Calculated properties

trigonal CsRbLiInH6 (P3m1), +1.6% (0001) biaxial strain, out-of-plane dimension fixed by PBEsol => static dielectric constant 11.4
cubic Sr6HfO8 (Fm-3m) by PBEsol => static dielectric constant 14.3
triclinic InPS3Se (P1), under uniaxial strain of -3% in the [001] direction by r2SCAN => static dielectric constant 8.8
triclinic GaPOS3 (P1), uniaxial ε_[001] = +2.4%, ε_⊥ = 0 by r2SCAN => static dielectric constant 7.1
InScB2N4 (I-42m) by r2SCAN => static dielectric constant 18.5
rhombohedral LaGaO3, under uniaxial strain of +3.6% in the [1-100] direction by PBEsol => static dielectric constant 36.4; vs experiment: unstrained LaGaO3 (orthorhombic, Pnma): static permittivity 25 (at 1 MHz)
hexagonal BaCaS2 (P63/mmc) by r²SCAN+D3(BJ)-ATM => static dielectric constant 11.0
rhombohedral Sc4In3N7 (R3m), under uniaxial strain of -1.5% in the [0001] direction by PBEsol => static dielectric constant 42.4